Relaxed structures from a DFT study of the Se vacancy at the Se core of the 30° Shockley partial in ZnSe (F-43m)

They can include metastable forms and reference structures, such as a clean host or a free molecule. Learned potentials proposed many of the starting structures, and made any amorphous part.

The defect in the dipole's cell (Se287Zn288, charge +2), relaxed in r2SCAN:
575
Lattice="21.4935 -19.6491 0.9503 20.2659 19.6491 -1.1305 0 0 16.0278" pbc="T T T"
Zn 27.243 10.243 -0.557
Se 11.011 9.388 -0.5
Se 24.943 9.405 -0.451
Se 27.229 12.68 -0.533
Zn 24.968 6.963 -0.422
Se 17.988 9.384 -0.371
Zn 13.335 10.194 -0.417
Zn 20.301 10.184 -0.382
Se 20.279 12.641 -0.367
Se 13.347 12.667 -0.424
Zn 22.586 13.419 -0.416
Zn 15.674 13.466 -0.362
Zn 15.785 3.668 -0.26
Zn 22.739 3.679 -0.259
Se 15.711 6.124 -0.349
Se 22.677 6.125 -0.348
Zn 18.025 6.927 -0.331
Se 22.578 15.903 -0.347
Zn 18.044 16.763 -0.278
Se 20.453 2.849 -0.226
Se 25.244 -0.434 -0.063
Zn 20.604 0.401 -0.08
Zn 27.486 0.46 -0.09
Se 11.39 -0.424 -0.02
Se 23.114 -3.697 0.097
Zn 11.533 -2.862 0.148
Zn 25.422 -2.893 0.132
Se 30.195 -3.631 0.241
Se 27.862 -6.965 0.277
Zn 30.178 -6.133 0.346
Zn 9.286 -6.179 0.393
Se 9.267 -3.753 0.367
Zn 32.542 -2.91 0.577
Se 37.212 -3.715 0.658
Zn 4.679 -3.507 0.658
Se 32.764 -0.413 0.848
Se 39.686 -0.425 0.809
Zn 37.401 0.428 0.853
Zn 2.041 0.594 0.993
Se 37.596 2.873 1.055
Zn 33.087 3.801 1.189
Se 33.074 6.217 1.239
Zn 30.735 0.671 1.401
Se 30.76 3.036 1.443
Zn 5.276 3.512 1.442
Zn 28.421 7.026 1.437
Se 28.415 9.452 1.432
Zn 7.535 6.884 1.491
Zn 26.077 13.479 1.503
Se 9.94 2.803 1.615
Se 12.208 6.11 1.591
Se 26.143 6.155 1.578
Zn 14.528 6.922 1.644
Se 14.504 9.388 1.594
Se 21.47 9.389 1.62
Zn 16.824 10.191 1.632
Zn 23.777 10.208 1.561
Se 16.825 12.655 1.641
Se 23.762 12.659 1.579
Se 7.718 -0.497 1.742
Zn 12.259 3.639 1.684
Zn 26.169 3.719 1.661
Se 19.202 6.122 1.679
Zn 21.505 6.938 1.655
Zn 19.142 13.462 1.652
Se 19.172 15.925 1.715
Zn 21.484 16.728 1.714
Se 23.909 2.849 1.752
Se 16.973 2.859 1.759
Zn 19.275 3.67 1.766
Se 14.844 -0.41 1.926
Se 21.78 -0.428 1.938
Se 28.706 -0.412 1.939
Zn 10.005 0.323 1.88
Zn 17.135 0.41 1.914
Zn 24.062 0.405 1.922
Se 19.619 -3.682 2.076
Zn 14.973 -2.856 2.084
Zn 21.926 -2.88 2.085
Se 24.327 -16.812 2.164
Zn 19.655 -15.942 2.151
Se 19.713 -13.495 2.215
Zn 22.035 -12.676 2.229
Se 22.05 -10.224 2.227
Zn 17.417 -9.382 2.229
Se 24.359 -6.972 2.21
Se 17.378 -6.938 2.186
Zn 19.689 -6.133 2.169
Se 12.681 -3.68 2.165
Se 26.635 -3.689 2.158
Zn 28.953 -2.899 2.201
Se 26.707 -13.641 2.335
Zn 15.126 -12.626 2.272
Se 15.102 -10.192 2.282
Zn 24.38 -9.437 2.272
Zn 26.674 -6.165 2.263
Zn 12.741 -6.119 2.255
Zn 8.086 -2.805 2.317
Se 29.023 -10.283 2.37
Zn 10.465 -9.395 2.41
Zn 31.338 -9.441 2.438
Se 10.443 -6.966 2.39
Se 31.345 -6.955 2.369
Zn 33.678 -6.175 2.525
Se 33.721 -3.694 2.582
Se 5.79 -3.707 2.719
Zn 36.069 -2.895 2.666
Se 36.228 -0.428 2.84
Zn 40.808 0.418 2.846
Zn 33.982 0.469 2.871
Se 1.348 -0.453 3.005
Zn 36.483 3.729 3.069
Se 34.16 2.895 3.17
Zn 31.918 7.028 3.258
Se 29.6 6.236 3.427
Zn 27.244 10.248 3.447
Se 6.449 2.76 3.472
Zn 29.56 3.827 3.462
Se 8.72 6.102 3.517
Se 11.018 9.403 3.507
Se 27.233 12.684 3.476
Zn 8.764 3.635 3.589
Zn 11.039 6.93 3.58
Zn 24.968 6.967 3.586
Se 17.992 9.387 3.637
Se 24.944 9.409 3.557
Zn 13.341 10.202 3.59
Zn 20.305 10.197 3.628
Se 13.348 12.673 3.583
Se 20.297 12.653 3.645
Zn 15.675 13.469 3.647
Zn 22.611 13.463 3.602
Se 13.469 2.857 3.71
Se 27.342 2.886 3.669
Zn 15.782 3.665 3.746
Zn 22.739 3.68 3.748
Se 15.712 6.124 3.659
Se 22.678 6.126 3.66
Zn 18.025 6.929 3.677
Se 22.612 15.917 3.685
Zn 18.045 16.759 3.738
Zn 6.821 0.273 3.812
Se 20.452 2.849 3.78
Se 11.313 -0.414 3.899
Se 18.309 -0.414 3.928
Se 25.245 -0.434 3.943
Zn 13.612 0.403 3.881
Zn 20.602 0.401 3.925
Zn 27.487 0.461 3.916
Se 20.798 -16.783 4.146
Se 16.142 -3.675 4.093
Se 23.116 -3.698 4.104
Zn 18.442 -2.863 4.068
Zn 25.424 -2.892 4.138
Zn 11.49 -2.848 4.149
Zn 23.136 -15.951 4.177
Se 23.198 -13.504 4.224
Zn 18.572 -12.659 4.223
Se 18.571 -10.212 4.23
Zn 20.889 -9.403 4.227
Se 20.861 -6.951 4.179
Zn 23.179 -6.158 4.201
Zn 16.212 -6.12 4.187
Se 30.196 -3.63 4.248
Se 16.252 -13.479 4.264
Zn 25.548 -12.736 4.308
Se 25.548 -10.266 4.281
Zn 13.944 -9.374 4.292
Se 27.863 -6.963 4.283
Se 13.906 -6.937 4.254
Se 9.206 -3.7 4.309
Se 11.633 -10.195 4.399
Zn 27.868 -9.443 4.358
Zn 9.272 -6.131 4.384
Zn 30.179 -6.131 4.352
Zn 32.543 -2.909 4.584
Se 37.211 -3.714 4.665
Zn 4.623 -2.836 4.767
Se 39.664 -0.427 4.828
Se 32.766 -0.413 4.855
Zn 37.388 0.43 4.861
Se 4.735 -0.423 4.956
Zn 2.526 0.488 5.004
Se 37.593 2.875 5.06
Zn 33.088 3.799 5.194
Se 33.076 6.215 5.243
Zn 30.736 0.67 5.406
Se 30.761 3.035 5.448
Zn 5.211 3.655 5.381
Zn 28.422 7.029 5.443
Se 28.415 9.455 5.437
Zn 7.543 6.91 5.506
Zn 26.071 13.499 5.496
Se 9.982 2.844 5.628
Se 12.221 6.134 5.602
Se 26.144 6.156 5.584
Se 14.511 9.399 5.601
Se 21.472 9.391 5.627
Zn 16.831 10.201 5.639
Zn 23.777 10.215 5.57
Se 16.833 12.663 5.648
Se 23.766 12.661 5.59
Zn 12.292 3.673 5.701
Zn 26.17 3.72 5.667
Se 19.202 6.122 5.686
Zn 14.54 6.936 5.654
Zn 21.505 6.941 5.662
Zn 19.151 13.477 5.656
Se 19.182 15.936 5.728
Zn 21.495 16.782 5.703
Se 16.972 2.859 5.765
Se 23.91 2.85 5.758
Zn 19.275 3.669 5.772
Se 7.992 -0.455 5.916
Se 14.818 -0.405 5.9
Se 21.781 -0.428 5.941
Se 28.706 -0.411 5.945
Zn 17.116 0.408 5.906
Zn 24.063 0.406 5.928
Zn 10.251 0.406 5.952
Se 12.666 -3.676 6.147
Se 19.62 -3.682 6.082
Zn 21.927 -2.88 6.09
Zn 14.959 -2.849 6.08
Se 24.305 -16.74 6.176
Zn 19.654 -15.938 6.158
Se 19.716 -13.49 6.219
Zn 22.043 -12.678 6.231
Se 22.052 -10.224 6.232
Zn 17.419 -9.383 6.235
Se 24.359 -6.97 6.216
Se 17.38 -6.939 6.191
Zn 19.691 -6.132 6.175
Se 26.635 -3.688 6.165
Zn 28.954 -2.898 6.208
Se 26.698 -13.532 6.333
Zn 15.128 -12.627 6.278
Se 15.105 -10.193 6.287
Zn 24.381 -9.437 6.275
Zn 26.675 -6.163 6.27
Zn 12.734 -6.115 6.253
Zn 8.081 -2.863 6.343
Se 29.03 -10.261 6.38
Zn 10.462 -9.383 6.406
Zn 31.345 -9.43 6.448
Se 10.435 -6.952 6.374
Se 31.349 -6.946 6.377
Zn 33.682 -6.17 6.533
Se 33.723 -3.69 6.59
Se 5.796 -3.718 6.694
Zn 36.071 -2.893 6.675
Zn 40.828 0.436 6.839
Se 36.226 -0.425 6.854
Zn 33.981 0.471 6.882
Se 1.339 -0.409 6.953
Zn 6.014 0.335 7.109
Zn 36.482 3.731 7.075
Se 34.158 2.897 7.178
Zn 31.92 7.028 7.26
Se 6.353 2.797 7.386
Se 29.602 6.233 7.431
Zn 29.562 3.824 7.467
Se 8.703 6.065 7.522
Se 11.014 9.394 7.515
Zn 27.244 10.253 7.452
Se 27.236 12.684 7.473
Zn 8.726 3.571 7.589
Zn 11.02 6.915 7.589
Zn 24.969 6.967 7.592
Se 17.997 9.393 7.643
Se 24.946 9.408 7.564
Zn 13.337 10.199 7.597
Zn 20.309 10.205 7.633
Se 13.35 12.672 7.59
Se 20.304 12.66 7.649
Zn 22.614 13.487 7.602
Se 13.489 2.863 7.722
Se 27.343 2.885 7.675
Se 15.719 6.131 7.667
Se 22.678 6.127 7.666
Zn 18.031 6.936 7.684
Zn 15.677 13.472 7.653
Se 22.635 15.936 7.674
Zn 18.049 16.768 7.74
Se 20.453 2.85 7.786
Zn 15.795 3.674 7.757
Zn 22.739 3.68 7.754
Se 18.307 -0.413 7.92
Se 25.244 -0.433 7.95
Zn 13.674 0.409 7.907
Zn 20.601 0.401 7.926
Zn 27.487 0.46 7.923
Se 11.398 -0.415 7.966
Se 16.136 -3.673 8.088
Se 23.116 -3.696 8.111
Zn 11.502 -2.86 8.149
Zn 18.438 -2.862 8.07
Zn 25.423 -2.892 8.145
Se 20.788 -16.767 8.154
Zn 23.127 -15.937 8.177
Se 23.192 -13.486 8.24
Zn 18.574 -12.658 8.229
Se 18.572 -10.21 8.237
Zn 20.891 -9.403 8.232
Se 20.861 -6.95 8.186
Zn 23.179 -6.156 8.207
Zn 16.21 -6.118 8.189
Se 16.254 -13.477 8.272
Zn 25.535 -12.708 8.326
Se 25.544 -10.242 8.295
Zn 13.944 -9.374 8.295
Se 27.864 -6.954 8.291
Se 13.904 -6.936 8.251
Se 9.231 -3.719 8.329
Se 30.196 -3.625 8.256
Se 11.633 -10.196 8.393
Zn 27.868 -9.433 8.368
Zn 9.278 -6.139 8.386
Zn 30.181 -6.126 8.36
Zn 32.544 -2.906 8.592
Se 37.214 -3.711 8.674
Zn 4.683 -2.861 8.734
Se 39.675 -0.419 8.83
Se 32.766 -0.41 8.866
Zn 37.399 0.43 8.871
Se 4.719 -0.434 9
Zn 2.486 0.434 8.971
Se 37.59 2.877 9.069
Zn 33.088 3.803 9.202
Se 33.075 6.219 9.251
Zn 30.736 0.673 9.416
Zn 5.166 3.627 9.355
Zn 28.422 7.018 9.447
Se 28.419 9.442 9.435
Se 30.761 3.038 9.457
Zn 7.534 6.899 9.502
Zn 26.075 13.493 9.491
Se 9.969 2.814 9.625
Se 12.216 6.124 9.606
Se 26.143 6.151 9.59
Se 14.51 9.397 9.608
Se 21.473 9.393 9.633
Zn 16.83 10.201 9.643
Zn 23.778 10.216 9.573
Se 23.768 12.661 9.59
Zn 12.276 3.658 9.7
Zn 26.169 3.716 9.674
Se 19.206 6.126 9.693
Zn 14.534 6.933 9.658
Zn 21.508 6.943 9.668
Se 16.835 12.663 9.654
Zn 19.154 13.478 9.656
Se 19.191 15.938 9.729
Zn 21.508 16.778 9.684
Se 8 -0.544 9.813
Se 23.908 2.848 9.765
Se 16.983 2.862 9.775
Zn 19.282 3.674 9.78
Se 14.867 -0.409 9.915
Se 21.775 -0.428 9.948
Zn 17.153 0.412 9.916
Zn 24.058 0.403 9.934
Se 28.706 -0.409 9.953
Zn 10.189 0.361 9.986
Se 19.615 -3.681 10.087
Zn 14.971 -2.855 10.087
Zn 21.923 -2.881 10.097
Se 24.277 -16.772 10.174
Zn 19.648 -15.933 10.162
Se 19.713 -13.486 10.23
Zn 22.038 -12.668 10.241
Se 22.05 -10.216 10.243
Zn 17.418 -9.381 10.242
Se 24.358 -6.961 10.227
Se 17.375 -6.936 10.198
Zn 19.688 -6.132 10.182
Se 12.681 -3.686 10.152
Se 26.635 -3.684 10.173
Zn 28.954 -2.896 10.216
Se 26.69 -13.548 10.335
Zn 15.129 -12.625 10.285
Se 15.102 -10.19 10.294
Zn 24.377 -9.424 10.288
Zn 26.675 -6.158 10.279
Zn 12.741 -6.123 10.258
Se 29.028 -10.269 10.385
Zn 10.468 -9.402 10.408
Se 10.447 -6.976 10.369
Se 31.349 -6.948 10.383
Zn 8.121 -2.848 10.396
Zn 31.342 -9.433 10.453
Zn 33.681 -6.171 10.538
Se 33.723 -3.69 10.597
Se 5.818 -3.727 10.701
Zn 36.071 -2.892 10.679
Zn 40.837 0.433 10.841
Se 36.23 -0.425 10.862
Zn 33.985 0.473 10.89
Se 1.351 -0.412 10.983
Zn 6.141 0.319 11.04
Zn 36.484 3.731 11.085
Se 34.16 2.899 11.187
Zn 31.918 7.029 11.269
Se 6.359 2.793 11.367
Se 29.6 6.235 11.441
Zn 29.56 3.826 11.476
Se 8.704 6.065 11.523
Se 11.013 9.392 11.52
Zn 27.247 10.222 11.452
Se 27.249 12.651 11.456
Zn 8.73 3.575 11.574
Zn 11.022 6.913 11.592
Zn 24.968 6.961 11.598
Se 17.997 9.394 11.65
Se 24.943 9.401 11.568
Zn 13.336 10.197 11.603
Zn 20.309 10.205 11.638
Se 13.348 12.67 11.596
Zn 22.621 13.477 11.6
Se 13.488 2.861 11.723
Se 27.342 2.885 11.683
Se 15.718 6.132 11.672
Se 22.677 6.124 11.673
Zn 18.031 6.937 11.69
Se 20.307 12.662 11.654
Zn 15.675 13.469 11.656
Se 22.646 15.937 11.67
Zn 18.048 16.761 11.735
Se 20.454 2.849 11.795
Zn 15.794 3.676 11.761
Zn 22.74 3.678 11.761
Se 11.46 -0.433 11.948
Se 18.31 -0.413 11.943
Zn 13.718 0.41 11.909
Zn 20.603 0.4 11.939
Zn 27.485 0.46 11.93
Se 25.242 -0.433 11.957
Se 16.138 -3.672 12.102
Se 23.113 -3.697 12.119
Zn 18.44 -2.862 12.08
Se 20.784 -16.769 12.161
Zn 23.119 -15.94 12.161
Se 23.191 -13.49 12.246
Zn 18.574 -12.658 12.24
Se 18.57 -10.21 12.247
Zn 20.889 -9.403 12.245
Se 20.859 -6.95 12.195
Zn 23.177 -6.157 12.22
Zn 16.208 -6.118 12.199
Zn 11.525 -2.873 12.159
Zn 25.421 -2.892 12.153
Se 16.253 -13.476 12.281
Zn 25.533 -12.711 12.322
Se 25.544 -10.245 12.302
Zn 13.941 -9.373 12.304
Se 27.864 -6.957 12.298
Se 13.901 -6.935 12.265
Se 9.271 -3.786 12.339
Se 30.196 -3.627 12.263
Se 11.63 -10.194 12.408
Zn 27.869 -9.437 12.372
Zn 9.304 -6.196 12.391
Zn 30.181 -6.128 12.367
Zn 32.544 -2.907 12.598
Se 37.214 -3.713 12.679
Zn 4.688 -2.867 12.701
Se 39.68 -0.425 12.833
Se 32.766 -0.411 12.871
Zn 37.399 0.43 12.88
Zn 2.548 0.464 12.95
Se 4.788 -0.424 12.997
Se 37.596 2.875 13.08
Zn 33.087 3.802 13.21
Zn 5.165 3.65 13.321
Se 33.073 6.218 13.259
Zn 30.735 0.671 13.422
Se 30.76 3.036 13.464
Zn 7.543 6.901 13.503
Zn 28.421 7.023 13.459
Se 28.415 9.448 13.454
Zn 26.099 13.422 13.468
Se 9.968 2.803 13.623
Se 12.212 6.12 13.612
Se 26.143 6.152 13.599
Se 14.506 9.394 13.615
Se 21.47 9.388 13.639
Zn 16.826 10.196 13.65
Zn 23.777 10.203 13.578
Se 23.768 12.654 13.596
Se 8.173 -0.656 13.701
Zn 12.277 3.656 13.7
Zn 26.169 3.717 13.682
Se 19.203 6.122 13.699
Zn 14.532 6.929 13.664
Zn 21.506 6.937 13.674
Se 16.828 12.66 13.66
Zn 19.146 13.468 13.656
Se 19.18 15.932 13.735
Zn 21.492 16.737 13.664
Se 23.909 2.849 13.773
Se 16.977 2.86 13.781
Zn 19.278 3.67 13.787
Zn 17.141 0.41 13.936
Zn 24.061 0.404 13.943
Se 14.85 -0.405 13.952
Se 21.779 -0.428 13.958
Se 28.705 -0.411 13.96
Zn 10.304 0.362 13.954
Se 19.616 -3.681 14.096
Zn 14.976 -2.851 14.102
Zn 21.924 -2.88 14.106
Se 24.286 -16.759 14.171
Zn 19.656 -15.94 14.172
Se 19.716 -13.492 14.242
Zn 17.415 -9.381 14.25
Se 24.359 -6.974 14.236
Se 17.375 -6.937 14.206
Zn 19.687 -6.131 14.19
Se 12.686 -3.685 14.177
Se 26.634 -3.688 14.18
Zn 28.952 -2.899 14.222
Se 26.696 -13.543 14.339
Zn 22.043 -12.68 14.251
Zn 15.126 -12.625 14.292
Se 15.1 -10.19 14.303
Se 22.052 -10.226 14.254
Zn 24.382 -9.442 14.303
Zn 26.673 -6.164 14.286
Zn 12.741 -6.123 14.275
Se 29.029 -10.269 14.391
Zn 10.466 -9.402 14.427
Se 10.444 -6.974 14.407
Se 31.348 -6.95 14.39
Zn 8.193 -2.933 14.401
Zn 31.343 -9.435 14.459
Zn 33.681 -6.173 14.545
Se 5.852 -3.772 14.644
Se 33.723 -3.692 14.604
Zn 6.439 0.534 14.639
Zn 36.07 -2.895 14.685
Zn 40.834 0.417 14.835
Se 36.229 -0.427 14.867
Zn 33.983 0.471 14.896
Se 1.393 -0.434 14.959
Zn 36.482 3.73 15.091
Se 34.159 2.897 15.193
Zn 31.918 7.027 15.279
Se 6.36 2.802 15.369
Se 29.6 6.234 15.45
Zn 29.56 3.826 15.483
Se 8.701 6.064 15.528
Zn 8.771 3.583 15.592
Zn 11.023 6.91 15.601
Se 13.475 2.857 15.732
Se 27.342 2.885 15.69
Zn 13.67 0.409 15.944
Se 18.311 -0.414 15.954
Se 16.141 -3.674 16.115
Zn 18.442 -2.862 16.09
Se 20.805 -16.784 16.173
Zn 23.143 -15.946 16.174
Zn 18.571 -12.658 16.245
Zn 20.887 -9.403 16.249
Se 20.859 -6.951 16.2
Zn 23.177 -6.157 16.224
Zn 16.21 -6.119 16.208
Se 16.251 -13.478 16.287
Se 23.199 -13.505 16.262
Se 25.549 -10.278 16.317
Se 18.569 -10.211 16.252
Zn 13.942 -9.374 16.313
Se 13.904 -6.936 16.277
Zn 25.552 -12.753 16.355
Se 11.631 -10.196 16.422
Zn 27.866 -9.445 16.38
